Computed values

HgTe [P63/mmc] (on the lattice of PbTe) was studied in DFT (r2SCAN), where its computed VBM–CBM gap equals 0.00 eV. As measured, unstrained HgTe (phase not stated) has a band gap of 0.0 eV (zero-gap material).